At the PBEsol ΔSCF on r²SCAN geometries level, Hf$_{La}$-V$_{La}$ in hexagonal lanthanum oxide (charge -2, on the O site with 4 La at 2.37 to 2.45 Å, atom: O with 3 La at 2.29 to 2.32 Å, 2.5 Å from the defect) (remark: such values missed their lab check) shows an O 1s core-level shift relative to the same site in the perfect crystal of -0.58 eV and an O 1s binding energy minus its site-averaged value in the defect-free lattice of -0.45 eV.
At the PBEsol ΔSCF on r²SCAN+rVV10 geometries level, an O atom (in C2H3O2; bonded to C, and to Al of the surface) of reacted acetic acid (split into C2H3O2 (on Al) and H (on O)) on clean a-Al$_{2}$O$_{3}$ slab (coverage 0.90 × 10¹⁴ cm⁻²) (remark: not checked against measurements; one small patch, and a learned potential made the glass; other products may be lower) shows an O 1s XPS chemical shift referenced to the O atom bonded to C in the free AcOH molecule of -0.19 eV.
According to HSE06 ΔSCF on r²SCAN+rVV10 geometries, an O atom (in a molecule with no bond to the surface; bonded to C and Hf) of intact adsorbed Hf(MeCp)2Me(OMe) on a-SiO$_{2}$ with CH$_{3}$ bonded to surface Si at 4.1 groups/nm² (coverage 0.69 × 10¹⁴ cm⁻²) (remark: its lab check passed, but had no case like this; one small patch, and a learned potential made the glass) has an O 1s chemical shift referenced to the substrate's own O 1s line of -1.87 eV.
At the HSE06 ΔSCF on r²SCAN geometries level, an O atom (neighbours Ga at 1.88 Å (which has 4 O), Zn at 1.94 Å (4 O), Zn at 2.00 Å (4 O), Zn at 2.01 Å (4 O)) in gallium zinc oxide (amorphous, 1 Ga per 5 Zn) (pristine, quenched model 7) (remark: not checked against measurements; a learned potential made the glass) shows an O 1s core-level binding energy shift relative to the O average in the defect-free film of 0.65 eV.
According to HSE06 ΔSCF on r²SCAN geometries, an O atom (neighbours Zn at 2.17 Å (which has 5 O), In at 2.27 Å (5 O), In at 2.28 Å (5 O), In at 2.30 Å (5 O), In at 2.31 Å (6 O); 2.33 Å from the defect) at an O vacancy (charge 0; the missing O was bonded to 3 In; nearest metals In at 1.7 Å, In at 2.3 Å, In at 2.5 Å, In at 3.0 Å and In at 3.2 Å) in indium zinc oxide (amorphous, 2 In per 1 Zn) (remark: not checked against measurements; a learned potential made the glass; the structure isn't a minimum in HSE06) has an O 1s core-level binding energy shift relative to the O average in the defect-free film of 0.33 eV.
At the PBEsol ΔSCF on HSE06 geometries level, an O atom (bonded to 4 Hf at 2.14 to 2.31 Å; 2.3 Å from the defect's centre; 5.2 Å into the monoclinic HfO2 from the interface) at an O vacancy (charge +1; spin moment 1 μB; 5.9 Å into the monoclinic HfO2 from the interface) in a stack of m-HfO$_{2}$(001) on a-SiO$_{2}$ (remark: atoms' shifts narrowly missed their lab check; one small model of the interface; the mean of any spin-split line) shows an O 1s core-level shift (CLS) referenced to the same atom in the defect-free cell of 0.41 eV.
According to r²SCAN ΔSCF on r²SCAN+rVV10 geometries, an O atom (bonded to N) of intact adsorbed Co(CO)3(NO) on uncovered (111) face of iridium (coverage 0.98 × 10¹⁴ cm⁻²) (remark: not checked against measurements; at best metastable, as a reacted form is lower; a charge-transfer final state, so the main line may lie higher) has an O 1s binding energy shift relative to O bonded to N in gas-phase Co(CO)$_{3}$(NO) (work function of the adsorbate-free surface added) of -1.94 eV and an electronic relaxation part of the work-function-corrected oxygen 1s XPS shift vs. O attached to N in Co(CO)$_{3}$(NO) vapour (Φ of the adsorbate-free surface added) of -2.74 eV.
According to PBEsol ΔSCF on r²SCAN geometries, the point defect Bi$_{Y}$ in bixbyite yttrium oxide (charge 0, on the Y site with 6 O at 2.28 Å, atom: O with 3 Y at 2.24 to 2.34 Å and 1 Bi at 2.37 Å, 2.4 Å from the defect) (remark: such values missed their lab check) has an O 1s core-level shift (CLS) referenced to the ideal bulk crystal of -0.04 eV.